{"compound": "LaCoH6", "space_group": "R-3m", "system": "biaxially strained by -1.5% in the (0001) plane", "method": "PET-OMat-S (machine-learned potential)", "E_strain [meV/atom]": 1.954, "direction-averaged in-plane stress σip (positive for tension) [GPa]": -2.477}
{"compound": "zinc-blende SiGe", "space_group": "F-43m", "system": "+1% biaxial strain in the (111) plane", "method": "SevenNet-l3i5 (machine-learned potential)", "E_strain [meV/atom]": 2.066, "direction-averaged in-plane stress σip (positive for tension) [GPa]": 1.493}
{"compound": "MgCd2S3", "space_group": "I-4m2", "system": "+1.5% strain along the [001] axis, no transverse cell relaxation", "method": "r²SCAN", "E_strain [meV/atom]": 0.983, "stress along the uniaxial loading direction (positive for tension) [GPa]": 1.077}
{"compound": "AlB4N5", "space_group": "I-4", "system": "+1.5% biaxial strain in the (001) plane", "method": "GGA-PBEsol", "E_strain [meV/atom]": 5.836, "direction-averaged in-plane stress σip (positive for tension) [GPa]": 9.450}
{"compound": "stannite Cu2HgGeS4", "space_group": "I-42m", "system": "uniaxial strain ε = -2.25% along [110]", "method": "DFT-LDA", "E_strain [meV/atom]": 2.870, "stress along the uniaxial loading direction (positive for tension) [GPa]": -2.123}
{"compound": "cubic indium(III) nitride", "system": "biaxially strained by +1.6% in the (001) plane", "method": "GFN1-xTB (tight binding)", "E_strain [meV/atom]": 2.908, "direction-averaged in-plane stress σip (positive for tension) [GPa]": 1.643}
{"compound": "Al3NP2", "space_group": "P3m1", "system": "biaxially strained by -1% in the (0001) plane", "method": "r²SCAN", "E_strain [meV/atom]": 2.439, "direction-averaged in-plane stress σip (positive for tension) [GPa]": -2.264}
{"compound": "C54 titanium disilicide", "space_group": "Fddd", "system": "biaxially strained by -3.6% in the (001) plane", "method": "MACE-MPA-0 (machine-learned potential)", "E_strain [meV/atom]": 35.12, "direction-averaged in-plane stress σip (positive for tension) [GPa]": -12.62}
{"compound": "In2AlP2As", "space_group": "I-4m2", "system": "(001) biaxial strain, ε∥ = +1.6%, ε⊥ = 0", "method": "r²SCAN", "E_strain [meV/atom]": 6.054, "direction-averaged in-plane stress σip (positive for tension) [GPa]": 2.402}
{"compound": "chalcopyrite AgTlSe2", "space_group": "I-42d", "system": "biaxially strained by -2.25% in the (100) plane", "method": "CAM-B3LYP", "E_strain [meV/atom]": 4.358, "direction-averaged in-plane stress σip (positive for tension) [GPa]": -1.049}
{"compound": "LuScAs2O8", "space_group": "I-4m2", "system": "sheared by +1.5% between the [001] and [100] axes", "method": "optB88-vdW", "E_strain [meV/atom]": 0.642, "shearing stress (τ) [GPa]": 1.090}
{"compound": "Cd2Hg4STe5", "space_group": "P3m1", "system": "+1.5% strain along the [1-100] axis, no transverse cell relaxation", "method": "SOGGA", "E_strain [meV/atom]": 1.273, "stress along the uniaxial loading direction (positive for tension) [GPa]": 0.938}
{"compound": "LiLuNiSn", "space_group": "F-43m", "system": "biaxially strained by +2% in the (001) plane", "method": "GGA-PBEsol", "E_strain [meV/atom]": 6.731, "direction-averaged in-plane stress σip (positive for tension) [GPa]": 3.387}
{"compound": "RbMgBi", "space_group": "P4/nmm", "system": "biaxially strained by -0.75% in the (110) plane", "method": "GGA-PBEsol", "E_strain [meV/atom]": 0.581, "direction-averaged in-plane stress σip (positive for tension) [GPa]": -0.345}
{"compound": "ordered Mg0.5Zn0.5O", "space_group": "R3m", "system": "biaxially strained by +3.6% in the (10-10) plane", "method": "MACE-MPA-0+D3(BJ) (machine-learned potential)", "E_strain [meV/atom]": 17.38, "direction-averaged in-plane stress σip (positive for tension) [GPa]": 6.346}
{"compound": "CsAcTeSe", "space_group": "R3m", "system": "uniaxial strain ε = -1% along [11-20]", "method": "GGA-PBEsol", "E_strain [meV/atom]": 0.474, "stress along the uniaxial loading direction (positive for tension) [GPa]": -0.372}